DFT-r2SCAN run on V2B3 [Cmcm], dilute N atom occupying a B lattice site (N_B) (remark: with a chemical potential of -0.4 eV for the replaced atom) finished: heat of solution with respect to the pure elemental solute = 1.26 eV
r2SCAN+rVV10 run on PdNb2S6 [C2/m], dilute-limit Si incorporation (remark: it replaces Pd; with a chemical potential of -0.91 eV for the replaced atom) finished: heat of solution with respect to the pure elemental solute = -0.57 eV
DFT-r2SCAN run on hexagonal close-packed aluminium, dilute-limit Cr incorporation (remark: it replaces Al) finished: heat of solution with respect to the pure elemental solute = -0.32 eV, change in volume on solute incorporation = -4.8 Å³ per solute atom, solute magnetic moment = 3.1 Bohr magnetons
DFT-r2SCAN run on ThSi2-type yttrium disilicide [I41/amd], dilute-limit Sb incorporation (remark: it replaces Si; with a chemical potential of 0.0 eV for the replaced atom) finished: heat of solution with respect to the pure elemental solute = 1.26 eV
DFT-r2SCAN run on ZrEuSe3 [Pnma], dilute-limit Te incorporation (remark: it replaces Se; with a chemical potential of -1.34 eV for the replaced atom) finished: heat of solution with respect to the pure elemental solute = -0.39 eV
DFT-r2SCAN run on Cr2AlC MAX phase [P63/mmc], dilute V solute (remark: it replaces Cr; with a chemical potential of -0.06 eV for the replaced atom) finished: heat of solution with respect to the pure elemental solute = -0.87 eV
DFT-r2SCAN run on Al3Ni2Y [P6/mmm], dilute-limit Si incorporation (remark: it replaces Al; with a chemical potential of -0.92 eV for the replaced atom) finished: heat of solution with respect to the pure elemental solute = -0.95 eV
DFT-r2SCAN run on CoMoB [Pnma], dilute-limit Al incorporation (remark: it replaces Mo; with a chemical potential of -0.58 eV for the replaced atom) finished: heat of solution with respect to the pure elemental solute = 0.28 eV
DFT-r2SCAN run on Ga5CoSc3 [P-62m], dilute-limit Mn incorporation (remark: it replaces Co; with a chemical potential of -0.62 eV for the replaced atom) finished: heat of solution with respect to the pure elemental solute = -0.08 eV
DFT-r2SCAN run on Ir3Ge7 [Im-3m], dilute-limit P incorporation (remark: it replaces Ge; with a chemical potential of 0.0 eV for the replaced atom) finished: heat of solution with respect to the pure elemental solute = 0.28 eV
DFT-r2SCAN run on Nb5Se4 [I4/m], dilute-limit S incorporation (remark: it replaces Se; with a chemical potential of -1.76 eV for the replaced atom) finished: heat of solution with respect to the pure elemental solute = -2.22 eV
DFT-r2SCAN run on Ni8Fe [I4/mmm], dilute-limit La incorporation (remark: it replaces Fe; with a chemical potential of -0.54 eV for the replaced atom) finished: heat of solution with respect to the pure elemental solute = 2.02 eV
r2SCAN+rVV10 run on mitrofanovite Pt3Te4 [R-3m], dilute Fe solute (remark: it replaces Pt; with a chemical potential of -0.25 eV for the replaced atom) finished: heat of solution with respect to the pure elemental solute = 0.81 eV
DFT-r2SCAN run on antiperovskite InSc3N [Pm-3m], dilute-limit Zn incorporation (remark: it replaces In; with a chemical potential of -1.95 eV for the replaced atom) finished: heat of solution with respect to the pure elemental solute = -1.27 eV
DFT-r2SCAN run on rock-salt zirconium(III) nitride [Fm-3m], dilute-limit Ru incorporation (remark: it replaces Zr; with a chemical potential of -2.72 eV for the replaced atom) finished: heat of solution with respect to the pure elemental solute = 2.31 eV
DFT-r2SCAN run on Co2AlSi2 [P-3m1], dilute Ti solute (remark: it replaces Al; with a chemical potential of -0.3 eV for the replaced atom) finished: heat of solution with respect to the pure elemental solute = -0.34 eV
DFT-r2SCAN run on Ni9BaAs5 [P63/mmc], dilute-limit Cu incorporation (remark: it replaces Ni; with a chemical potential of -0.41 eV for the replaced atom) finished: heat of solution with respect to the pure elemental solute = -0.03 eV
DFT-r2SCAN run on Ag2CaGe2 [I4/mmm], dilute-limit Ga incorporation (remark: it replaces Ag; with a chemical potential of 0.0 eV for the replaced atom) finished: heat of solution with respect to the pure elemental solute = -0.27 eV
DFT-r2SCAN run on MAX-phase GaTi2C, dilute-limit P incorporation (remark: it replaces Ga; with a chemical potential of -0.89 eV for the replaced atom) finished: heat of solution with respect to the pure elemental solute = -1.74 eV
DFT-r2SCAN run on ordered W0.875Mo0.125 [Im-3m], dilute-limit Mn incorporation (remark: it replaces W; with a chemical potential of 0.0 eV for the replaced atom) finished: heat of solution with respect to the pure elemental solute = 0.51 eV
DFT-r2SCAN run on A15 Mo3Ge, dilute-limit In incorporation (remark: it replaces Ge; with a chemical potential of -0.62 eV for the replaced atom) finished: heat of solution with respect to the pure elemental solute = 0.61 eV
DFT-r2SCAN run on ordered Zr0.5Ti0.5N [P4/mmm], dilute B atom occupying a N lattice site (B_N) (remark: with a chemical potential of -2.92 eV for the replaced atom) finished: heat of solution with respect to the pure elemental solute = -0.76 eV
DFT-r2SCAN run on α-Ta2C [P-3m1], dilute Ag solute (remark: it replaces Ta; with a chemical potential of -0.64 eV for the replaced atom) finished: heat of solution with respect to the pure elemental solute = 3.28 eV
DFT-r2SCAN run on W5Si3 [I4/mcm], dilute In solute (remark: it replaces Si; with a chemical potential of -0.47 eV for the replaced atom) finished: heat of solution with respect to the pure elemental solute = 2.24 eV